Simulation summary

[r2SCAN+rVV10] RbHg2AuCl8 [P-1]: mean Bader basin volume V_Bader of Rb = 28.8 Å3, mean Bader basin volume V_Bader of Hg = 24.5 Å3, mean Bader basin volume V_Bader of Au = 19.0 Å3, mean Bader basin volume V_Bader of Cl = 30.6 Å3